formula  case  theory  remark  ²⁵Mg Fermi contact term a_iso [MHz]  b(²⁵Mg) = (A∥ − a)/2 [MHz]
MgO (magnesium oxide)  pair made of an interstitial H atom and Sc incorporated on the Mg sublattice, charge +1, spin 1/2, about C3v symmetry, nucleus: Mg with 1 H at 1.88 Å and 6 O at 2.04 to 2.24 Å, 1.88 Å from the atom with the most spin, mean of 3 alike  PBEsol on HSE06 geometries  this charge is never the stable one; the isotropic part lacks core polarization  1.23  -0.46